DFT results

Zr2MnNi9 (space group P4/mmm) by r2SCAN meta-GGA -> log moment slope with log volume 0.95, hydrostatic bulk modulus 182 GPa
PdAg2 (space group C2/m) by r2SCAN meta-GGA -> elastic constant (C44) 23.0 GPa, elastic constant (C55) 52.8 GPa, elastic constant (C66) 57.3 GPa, elastic constant (C15) -16.4 GPa, elastic constant (C25) 8.1 GPa, elastic constant (C35) 9.2 GPa
CsRbCuF4 (space group Cmcm) by r2SCAN+U -> mean Bader basin volume (Cs) 32.7 Å³, mean Bader basin volume (Rb) 25.8 Å³, mean Bader basin volume (Cu) 8.8 Å³, mean Bader basin volume (F) 14.4 Å³
Mg2Sn3O8 (space group C2/m) by r2SCAN meta-GGA -> elastic constant (C44) 73.5 GPa, elastic constant (C55) 57.5 GPa, elastic constant (C66) 23.1 GPa, elastic constant (C15) 20.6 GPa, elastic constant (C25) -7.9 GPa, elastic constant (C35) -21.4 GPa